Crystal  Space group  System  Method  Remark  Principal ⁹¹Zr hyperfine value (smallest in size) [MHz]  Principal ⁹¹Zr hyperfine value (middle in size) [MHz]  Principal ⁹¹Zr hyperfine value (largest in size) [MHz]
m-ZrO<sub>2</sub>  -  N–Sr complex (N<sub>O</sub>–Sr<sub>Zr</sub>), charge +2, spin 1/2, on the O site with 3 Zr at a mean 2.09 Å, about C1 symmetry, nucleus: Zr with 7 O at 2.01 to 2.35 Å, 3.15 Å from the atom with the most spin  HSE06  the isotropic part is numerically unsure by about 3 MHz; the isotropic part lacks core polarization  -11.5  -11.8  -18.3
HfZrO<sub>4</sub>  Pc, No. 7  C–Sc complex (C<sub>O</sub>–Sc<sub>Hf</sub>), polar orthorhombic phase, Hf and Zr in alternate (001) planes, charge +2, spin 1/2, on the O site with 1 Hf and 2 Zr at a mean 2.11 Å, about C1 symmetry, nucleus: Zr with 7 O at 2.09 to 2.26 Å, 3.21 Å from the atom with the most spin  HSE06  the isotropic part is numerically unsure by about 3 MHz; the isotropic part lacks core polarization  -14.2  -14.4  -20.5